crystal, case, functional, remark, harmonic frequency ω of the band's lowest-frequency mode [cm⁻¹], ν̃_harm of the band's highest-wavenumber component [cm⁻¹]
α-cristobalite SiO2(101) with 4.9 single silanols per nm², "band of the rock of CH3 bonded to Si (mixed with the antisymmetric Si-C stretch of CH3 bonded to Si; motion of the slab's own bonds; the 3rd highest in wavenumber of 3 such; 2 modes per cell) at the reacting site before the step O-SiMe3* + SiH2Cl2 → O-SiH2Cl* + SiMe3Cl (earlier: SiMe3(NMe2) binds at O-H and loses NMe2 as HNMe2), 1.6 nm² cell", r2SCAN+rVV10, "such values missed their lab check in r2SCAN+rVV10; less sure, as it couples to atoms that were held", 665, 694